Calculated properties

* MnCoSb4 (P2/m): GGA-PBE DOS near EF (about ±0.4 eV) 0.540 states/eV per atom, spin polarization near EF -32.50 %, largest on-site spin moment 2.385 μ_B
* Cd4Mg4Se3Te5 (Pm): GGA-PBE (remark: doubtful: it includes the strain energy of another functional's geometry) ΔEf -0.75 eV per atom